CaMg5(CO3)(PO4)3(OH) (P-1) by r2SCAN+rVV10 shifted to the HSE06 gap => onset of direct absorption at 1 per μm 7.82 eV, calculated onset above band gap 0.63 eV, onset of direct absorption at 10 per μm 8.42 eV, direct absorption at 589 nm 0.00 per μm, efficiency of an ideal solar cell 0.5 μm thick by direct absorption 0.0 %
TlSrPuCl6 (P-31c) by r2SCAN+rVV10 shifted to the HSE06 gap => onset of direct absorption at 1 per μm 5.59 eV, calculated onset above band gap 1.97 eV, onset of direct absorption at 10 per μm 6.13 eV, direct absorption at 589 nm 0.00 per μm, efficiency of an ideal solar cell 0.5 μm thick by direct absorption 0.1 %
C13H14N4O3S (P-1) by r2SCAN+rVV10 shifted to the HSE06 gap => onset of direct absorption at 1 per μm 4.16 eV, calculated onset above band gap 0.02 eV, onset of direct absorption at 10 per μm 4.24 eV, direct absorption at 589 nm 0.00 per μm, efficiency of an ideal solar cell 0.5 μm thick by direct absorption 0.0 %
UYSr2O6 (P2_1/c) by r2SCAN+U shifted to the HSE06 gap => onset of direct absorption at 1 per μm 5.67 eV, calculated onset above band gap 1.71 eV, onset of direct absorption at 10 per μm 5.80 eV, direct absorption at 589 nm 0.00 per μm, efficiency of an ideal solar cell 0.5 μm thick by direct absorption 0.0 %
Ga2Mg3S6 (R3) by r2SCAN shifted to the HSE06 gap => onset of direct absorption at 1 per μm 3.70 eV, calculated onset above band gap 0.49 eV, onset of direct absorption at 10 per μm 4.38 eV, direct absorption at 589 nm 0.00 per μm, efficiency of an ideal solar cell 0.5 μm thick by direct absorption 1.5 %
Ga2O3 (R3m) by r2SCAN shifted to the HSE06 gap => onset of direct absorption at 1 per μm 3.84 eV, calculated onset above band gap 0.06 eV, onset of direct absorption at 10 per μm 4.94 eV, direct absorption at 589 nm 0.00 per μm, efficiency of an ideal solar cell 0.5 μm thick by direct absorption 0.2 %
La5KS8 (I-4) by r2SCAN shifted to the HSE06 gap => onset of direct absorption at 1 per μm 3.18 eV, calculated onset above band gap 0.28 eV, onset of direct absorption at 10 per μm 3.47 eV, direct absorption at 589 nm 0.00 per μm, efficiency of an ideal solar cell 0.5 μm thick by direct absorption 3.5 %
C14H12BrClOS (P1) by r2SCAN+rVV10 shifted to the HSE06 gap => onset of direct absorption at 1 per μm 4.52 eV, calculated onset above band gap 0.04 eV, onset of direct absorption at 10 per μm 4.55 eV, direct absorption at 589 nm 0.00 per μm, efficiency of an ideal solar cell 0.5 μm thick by direct absorption 0.0 %
KBiS2O8 (R32) by r2SCAN shifted to the HSE06 gap => onset of direct absorption at 1 per μm 5.92 eV, calculated onset above band gap 0.03 eV, onset of direct absorption at 10 per μm 5.93 eV, direct absorption at 589 nm 0.00 per μm, efficiency of an ideal solar cell 0.5 μm thick by direct absorption 0.0 %
CeCaNaBr6 (P-31c) by r2SCAN+U shifted to the HSE06 gap => onset of direct absorption at 1 per μm 6.11 eV, calculated onset above band gap 1.28 eV, onset of direct absorption at 10 per μm 7.52 eV, direct absorption at 589 nm 0.00 per μm, efficiency of an ideal solar cell 0.5 μm thick by direct absorption 0.0 %
MgBiLiF6 (P-31c) by r2SCAN shifted to the HSE06 gap + spin-orbit coupling => onset of direct absorption at 1 per μm 5.54 eV, calculated onset above band gap 0.02 eV, onset of direct absorption at 10 per μm 5.63 eV, direct absorption at 589 nm 0.00 per μm, efficiency of an ideal solar cell 0.5 μm thick by direct absorption 0.0 %
TaBiF8 (P2_1/m) by r2SCAN shifted to the HSE06 gap + spin-orbit coupling => onset of direct absorption at 1 per μm 5.89 eV, calculated onset above band gap 0.05 eV, onset of direct absorption at 10 per μm 6.10 eV, direct absorption at 589 nm 0.00 per μm, efficiency of an ideal solar cell 0.5 μm thick by direct absorption 0.0 %
LiAgMgBr4 (Imma) by r2SCAN+rVV10 shifted to the HSE06 gap => onset of direct absorption at 1 per μm 4.19 eV, calculated onset above band gap 0.06 eV, onset of direct absorption at 10 per μm 5.36 eV, direct absorption at 589 nm 0.00 per μm, efficiency of an ideal solar cell 0.5 μm thick by direct absorption 0.0 %
TiCeCsS4 (P2_1/m) by r2SCAN+rVV10 shifted to the HSE06 gap => onset of direct absorption at 1 per μm 3.19 eV, calculated onset above band gap 0.02 eV, onset of direct absorption at 10 per μm 4.94 eV, direct absorption at 589 nm 0.00 per μm, efficiency of an ideal solar cell 0.5 μm thick by direct absorption 1.8 %
Cr2LaTlO8 (P4/nnc) by r2SCAN shifted to the HSE06 gap => onset of direct absorption at 1 per μm 3.84 eV, calculated onset above band gap 0.09 eV, onset of direct absorption at 10 per μm 3.99 eV, direct absorption at 589 nm 0.00 per μm, efficiency of an ideal solar cell 0.5 μm thick by direct absorption 0.2 %
C5H5Br2N3 (Pbcn) by r2SCAN+rVV10 shifted to the HSE06 gap => onset of direct absorption at 1 per μm 3.68 eV, calculated onset above band gap 0.04 eV, onset of direct absorption at 10 per μm 3.76 eV, direct absorption at 589 nm 0.00 per μm, efficiency of an ideal solar cell 0.5 μm thick by direct absorption 0.6 %
N2H7ZnPO4 (P2_1/c) by r2SCAN+rVV10 shifted to the HSE06 gap => onset of direct absorption at 1 per μm 6.79 eV, calculated onset above band gap 0.61 eV, onset of direct absorption at 10 per μm 7.71 eV, direct absorption at 589 nm 0.00 per μm, efficiency of an ideal solar cell 0.5 μm thick by direct absorption 0.0 %
GaPbKF6 (P312) by r2SCAN shifted to the HSE06 gap => onset of direct absorption at 1 per μm 6.00 eV, calculated onset above band gap 0.30 eV, onset of direct absorption at 10 per μm 6.08 eV, direct absorption at 589 nm 0.00 per μm, efficiency of an ideal solar cell 0.5 μm thick by direct absorption 0.0 %
langasite-type Zn3La3SbSi2O14 by r2SCAN shifted to the HSE06 gap => onset of direct absorption at 1 per μm 5.62 eV, calculated onset above band gap 0.40 eV, onset of direct absorption at 10 per μm 6.30 eV, direct absorption at 589 nm 0.00 per μm, efficiency of an ideal solar cell 0.5 μm thick by direct absorption 0.0 %
HfY2CaO6 (R3) by r2SCAN shifted to the HSE06 gap => onset of direct absorption at 1 per μm 6.41 eV, calculated onset above band gap 0.15 eV, onset of direct absorption at 10 per μm 6.60 eV, direct absorption at 589 nm 0.00 per μm, efficiency of an ideal solar cell 0.5 μm thick by direct absorption 0.0 %
CoCuF5 (C2/c) by r2SCAN+U shifted to the HSE06 gap => onset of direct absorption at 1 per μm 3.86 eV, calculated onset above band gap 0.09 eV, onset of direct absorption at 10 per μm 4.57 eV, direct absorption at 589 nm 0.00 per μm, efficiency of an ideal solar cell 0.5 μm thick by direct absorption 0.2 %
InFeO3 (Pnma) by r2SCAN+U shifted to the HSE06 gap => onset of direct absorption at 1 per μm 3.60 eV, calculated onset above band gap 0.61 eV, onset of direct absorption at 10 per μm 3.79 eV, direct absorption at 589 nm 0.00 per μm, efficiency of an ideal solar cell 0.5 μm thick by direct absorption 0.8 %
Rb3FrI4 (Cmmm) by r2SCAN+rVV10 shifted to the HSE06 gap => onset of direct absorption at 1 per μm 4.80 eV, calculated onset above band gap 0.03 eV, onset of direct absorption at 10 per μm 5.59 eV, direct absorption at 589 nm 0.00 per μm, efficiency of an ideal solar cell 0.5 μm thick by direct absorption 0.0 %
CsPrSe2O8 (P-3) by r2SCAN shifted to the HSE06 gap (remark: 4f levels left out) => onset of direct absorption at 1 per μm 6.60 eV, calculated onset above band gap 0.43 eV, onset of direct absorption at 10 per μm 7.41 eV, direct absorption at 589 nm 0.00 per μm, efficiency of an ideal solar cell 0.5 μm thick by direct absorption 0.0 %
C10H6Br4Cl2HgN2 (P-4b2) by r2SCAN+rVV10 shifted to the HSE06 gap => onset of direct absorption at 1 per μm 4.39 eV, calculated onset above band gap 0.22 eV, onset of direct absorption at 10 per μm 4.85 eV, direct absorption at 589 nm 0.00 per μm, efficiency of an ideal solar cell 0.5 μm thick by direct absorption 0.0 %
CdCa3Br6Cl2 (C2/m) by r2SCAN+rVV10 shifted to the HSE06 gap => onset of direct absorption at 1 per μm 4.68 eV, calculated onset above band gap 0.18 eV, onset of direct absorption at 10 per μm 5.38 eV, direct absorption at 589 nm 0.00 per μm, efficiency of an ideal solar cell 0.5 μm thick by direct absorption 0.0 %
RaTlIO6 (P312) by r2SCAN shifted to the HSE06 gap => onset of direct absorption at 1 per μm 3.89 eV, calculated onset above band gap 0.76 eV, onset of direct absorption at 10 per μm 4.53 eV, direct absorption at 589 nm 0.00 per μm, efficiency of an ideal solar cell 0.5 μm thick by direct absorption 0.6 %
CrGa2Cl8 (C2/m) by r2SCAN+U+rVV10 shifted to the HSE06 gap => onset of direct absorption at 1 per μm 3.54 eV, calculated onset above band gap 0.05 eV, onset of direct absorption at 10 per μm 6.69 eV, direct absorption at 589 nm 0.00 per μm, efficiency of an ideal solar cell 0.5 μm thick by direct absorption 0.3 %
C38H34Br2P2Pd (P-1) by r2SCAN+rVV10 shifted to the HSE06 gap => onset of direct absorption at 1 per μm 3.65 eV, calculated onset above band gap 0.25 eV, onset of direct absorption at 10 per μm 3.68 eV, direct absorption at 589 nm 0.00 per μm, efficiency of an ideal solar cell 0.5 μm thick by direct absorption 0.9 %
Sr2MnPaO6 (I4/mmm) by r2SCAN+U shifted to the HSE06 gap => onset of direct absorption at 1 per μm 3.16 eV, calculated onset above band gap 0.23 eV, onset of direct absorption at 10 per μm 4.81 eV, direct absorption at 589 nm 0.00 per μm, efficiency of an ideal solar cell 0.5 μm thick by direct absorption 2.3 %
CsF·2H2O (Pmc2_1) by r2SCAN+rVV10 shifted to the HSE06 gap => onset of direct absorption at 1 per μm 7.53 eV, calculated onset above band gap 0.40 eV, onset of direct absorption at 10 per μm 8.76 eV, direct absorption at 589 nm 0.00 per μm, efficiency of an ideal solar cell 0.5 μm thick by direct absorption 0.0 %
C22H38N2O6S2 (P-1) by r2SCAN+rVV10 shifted to the HSE06 gap => onset of direct absorption at 1 per μm 4.10 eV, calculated onset above band gap 0.05 eV, onset of direct absorption at 10 per μm 4.10 eV, direct absorption at 589 nm 0.00 per μm, efficiency of an ideal solar cell 0.5 μm thick by direct absorption 0.0 %